DFT results

DFT (r2SCAN) run on non-crystalline In-Ga oxide of metal composition In:Ga = 2:1, O atom (bonded to 2 In and 1 Ga; to 1 In and 2 Ga without the defect; 3.68 Å from the defect) at an O vacancy (charge +2; the missing O was bonded to 1 In and 2 Ga; nearest metals Ga at 2.3 Å, Ga at 2.4 Å, In at 2.4 Å, Ga at 3.1 Å and Ga at 3.1 Å) (remark: such values missed their lab check; a learned potential made the glass; the structure isn't a minimum in HSE06; includes a lasting rearrangement of the glass) finished: ¹⁷O QCC (C_Q) = 5.90 MHz, asymmetry parameter of the nuclear quadrupole interaction = 0.58
LAK on r2SCAN geometries run on InGaZnO4 in the amorphous state, O atom (bonded to 2 In and 2 Zn at 1.91 to 2.33 Å), no defects, quench #5 (remark: such values missed their lab check; a learned potential made the glass) finished: ¹⁷O QCC (C_Q) = -2.72 MHz